Hf2Zr2Hg2C3 [#166]; DFT (r2SCAN); formation enthalpy: -0.83 eV/atom
Ti2SnO6 [#60]; hybrid DFT (HSE06); formation enthalpy: -2.66 eV/atom
LaMoN3 [#161]; DFT-PBEsol; formation enthalpy: -1.02 eV/atom
Ba9Ge4O [#87]; DFT (r2SCAN); formation enthalpy: -0.92 eV/atom
SrNb2Se4 [#11]; r2SCAN+rVV10; formation enthalpy: -1.34 eV/atom
PbCdTeO6 [#163]; r2SCAN+rVV10; formation enthalpy: -1.17 eV/atom
TiCu4In5 [#65]; DFT (r2SCAN); formation enthalpy: 0.03 eV/atom
KSr2YTe4 [#65]; r2SCANh; formation enthalpy: -1.90 eV/atom
Ge3B7As3N7 [#143]; DFT (r2SCAN); formation enthalpy: -0.97 eV/atom
Zr3Ta6PbSnC7 [#164]; DFT (r2SCAN); formation enthalpy: -0.70 eV/atom
MgB2N2 [#166]; DFT (r2SCAN); formation enthalpy: -0.69 eV/atom
Cs3Ta2As4O12Cl [#148]; DFT (r2SCAN); formation enthalpy: -2.06 eV/atom
Mg2Sn5Te8 [#164]; DFT (r2SCAN); formation enthalpy: -0.43 eV/atom
RhPt5Ge2 [#2]; DFT (r2SCAN); formation enthalpy: -0.33 eV/atom
aluminum fluoride [#2]; DFT (r2SCAN); formation enthalpy: -3.84 eV/atom [observed: AlF3 (R-3c): formation enthalpy = -1504 kJ/mol (298 K)]
thallium metavanadate [#57]; r2SCAN+U; formation enthalpy: -1.99 eV/atom